WLaP3 [R-3c]; PBEsol (remark: doubtful); electronic DOS in a window of about ±0.2 eV centered on the Fermi energy: 0.386 states/eV per atom
Mg4Sb2Se [P4/mmm], cell parameters taken from Mg4As2Se; PBEsol; electronic DOS in a window of about ±0.2 eV centered on the Fermi energy: 0.352 states/eV per atom
Ti2BaKO6 [P4/mmm], +2.4% biaxial strain parallel to (001), zero out-of-plane strain; LDA; electronic DOS in a window of about ±0.2 eV centered on the Fermi energy: 0.499 states/eV per atom; elastic strain energy: 16.65 meV atom⁻¹; half-trace of the in-plane stress tensor (compression negative): 9.098 GPa
Sn2Ag3Ni3 [Pm], (001) in-plane biaxial strain of +3.6%; r2SCAN; electronic DOS in a window of about ±0.2 eV centered on the Fermi energy: 0.408 states/eV per atom; elastic strain energy: 15.52 meV atom⁻¹; half-trace of the in-plane stress tensor (compression negative): 4.179 GPa
D023 zirconium trialuminide [I4/mmm], (001) in-plane biaxial strain of +4.5%; WC; electronic DOS in a window of about ±0.2 eV centered on the Fermi energy: 0.334 states/eV per atom
ordered TiSi0.5Ge0.5 [C2/m], (001) in-plane biaxial strain of -1%; PBE; electronic DOS in a window of about ±0.2 eV centered on the Fermi energy: 0.584 states/eV per atom; elastic strain energy: 1.968 meV atom⁻¹; half-trace of the in-plane stress tensor (compression negative): -1.968 GPa
ordered Hg0.5Zn0.5Al3 [P4/mmm], (110) in-plane biaxial strain of -2.4%; r2SCAN; electronic DOS in a window of about ±0.2 eV centered on the Fermi energy: 0.341 states/eV per atom; half-trace of the in-plane stress tensor (compression negative): -3.253 GPa
Ta2CaBaO6 [I-42m], cell parameters taken from SrCaTa2O6; r2SCAN; electronic DOS in a window of about ±0.2 eV centered on the Fermi energy: 0.251 states/eV per atom
antiperovskite SnCo3C, without spin polarization; WC; electronic DOS in a window of about ±0.2 eV centered on the Fermi energy: 1.176 states/eV per atom
ZrSnS2Te2, 2D slab, biaxial in-plane strain ε = +0.75%; PBE; electronic DOS in a window of about ±0.2 eV centered on the Fermi energy: 0.290 states/eV per atom; elastic strain energy: 0.982 meV atom⁻¹; mean in-plane stress (σxx + σyy)/2 (negative in compression): 0.494 N/m
NiRuZrSi2 [I-4m2]; LDA; electronic DOS in a window of about ±0.2 eV centered on the Fermi energy: 0.499 states/eV per atom
Li6CS [P-6m2], +3% biaxial strain in the (0001) plane; r2SCAN; electronic DOS in a window of about ±0.2 eV centered on the Fermi energy: 0.082 states/eV per atom
ordered InP0.25Sb0.75 [P3m1]; r2SCAN; electronic DOS in a window of about ±0.2 eV centered on the Fermi energy: 0.035 states/eV per atom
orthorhombic copper diselenide, (001) in-plane biaxial strain of +1.6%; WC; electronic DOS in a window of about ±0.2 eV centered on the Fermi energy: 0.482 states/eV per atom
tantalum [Im-3m], under an applied pressure of 8 GPa; r2SCAN; electronic DOS in a window of about ±0.2 eV centered on the Fermi energy: 1.215 states/eV per atom; mean Fermi speed: 6.408 10⁵ m/s
Heusler MnFe2Al [Fm-3m]; PBEsol (remark: doubtful); electronic DOS in a window of about ±0.2 eV centered on the Fermi energy: 0.441 states/eV per atom; spin polarization near EF: 82.52 %
Bi2O2Te [I4/mmm]; LDA; electronic DOS in a window of about ±0.2 eV centered on the Fermi energy: 0.046 states/eV per atom
Ni4Pt2Si3 [Amm2], +1% uniaxial strain along [010]; PBEsol; electronic DOS in a window of about ±0.2 eV centered on the Fermi energy: 0.249 states/eV per atom
MoReS2Se2 [P-6m2]; rSCAN; electronic DOS in a window of about ±0.2 eV centered on the Fermi energy: 0.398 states/eV per atom
RbSn2PCl6 [P4/mmm], +1.2% biaxial strain in the (100) plane; PBEsol; electronic DOS in a window of about ±0.2 eV centered on the Fermi energy: 1.413 states/eV per atom; elastic strain energy: 1.879 meV atom⁻¹; half-trace of the in-plane stress tensor (compression negative): 0.800 GPa
Cd3PBi [Cmme]; r2SCAN (remark: doubtful); electronic DOS in a window of about ±0.2 eV centered on the Fermi energy: 0.285 states/eV per atom
Sn2AgLi2 [I41/amd]; PBEsol+D3; electronic DOS in a window of about ±0.2 eV centered on the Fermi energy: 0.245 states/eV per atom
Ti3TaSi2Ge2 [Pmmm], +3% [010] uniaxial strain; optB88-vdW; electronic DOS in a window of about ±0.2 eV centered on the Fermi energy: 0.586 states/eV per atom
ordered W0.5Mo0.5O3 [P4/mmm], under an applied pressure of 15 GPa; PBE (remark: doubtful); electronic DOS in a window of about ±0.2 eV centered on the Fermi energy: 0.090 states/eV per atom
Cs2AuPI6 [P4/mmm]; PBEsol+D3(BJ) (remark: doubtful: the k-mesh, or the interpolation on it, may be too coarse); electronic DOS in a window of about ±0.2 eV centered on the Fermi energy: 0.165 states/eV per atom
Pd2GeAl [C222], cell parameters taken from Pd2GeSi; PBEsol; electronic DOS in a window of about ±0.2 eV centered on the Fermi energy: 0.458 states/eV per atom; mean Fermi speed: 5.750 10⁵ m/s
rock salt yttrium arsenide; LDA; electronic DOS in a window of about ±0.2 eV centered on the Fermi energy: 0.115 states/eV per atom
ordered Ta0.5Nb0.5N [C2/m], applied [001]–[010] shear of +3%; PBE; electronic DOS in a window of about ±0.2 eV centered on the Fermi energy: 0.356 states/eV per atom; elastic strain energy: 4.738 meV atom⁻¹; τ: 4.621 GPa
MoZrTi2Si4 [Pm], -3% [001] uniaxial strain; WC; electronic DOS in a window of about ±0.2 eV centered on the Fermi energy: 0.612 states/eV per atom
1T-titanium diselenide; optB88-vdW; electronic DOS in a window of about ±0.2 eV centered on the Fermi energy: 0.309 states/eV per atom; mean Fermi speed: 3.284 10⁵ m/s
Ge2Ga2Te5 [P-3m1]; r2SCAN+rVV10; electronic DOS in a window of about ±0.2 eV centered on the Fermi energy: 0.320 states/eV per atom
Cu2PbTiO4 [I-4m2]; r2SCAN (remark: doubtful); electronic DOS in a window of about ±0.2 eV centered on the Fermi energy: 0.324 states/eV per atom